Compound & Case & observed & Method & Theoretical direct band gap [eV] \\
\hline
NaCl-type CsI & -3% isotropic strain within the (001) plane & CsI (B2 (CsCl type), Pm-3m): band gap 6.4 eV (at zero pressure) & GW (G0W0 from PBE) & 6.014 \\